r2SCAN on HSE06 geometries run on alpha-Al2O3 (space group R-3c, no. 167), pair made of Zr on the Al site and C on the O site, spin-1/2 center with charge 0 and roughly C1 symmetry finished: net spin on all the Al atoms = 0.02 electrons, net spin on all the C atoms = 0.73 electrons, net spin on all the O atoms = 0.17 electrons, net spin on all the Zr atoms = 0.08 electrons